Computed values

rhombohedral MnV₃Zn₂O₈ (R3̄m, #166) (under biaxial strain of -1.5% in the (0001) plane) was studied in HSE06, where its calculated VBM–CBM gap equals 0.00 eV. BrF5 (Cmc21) was studied in HSE06+D3 (remark: doubtful: two programs disagree under rev-vdW-DF2), where its volume per atom equals 15.4 Å³ per atom. tetragonal Bi₂LuLa (P4/mmm, #123) was studied in PET-OMat-S (machine-learned potential) (remark: without LO-TO splitting), where its highest phonon wavenumber at q = 0 (without LO–TO splitting) equals 135 1/cm. orthorhombic InTi₃ (Cmcm, #63) was studied in PBEsol, where its formation energy per atom equals -0.17 eV atom⁻¹.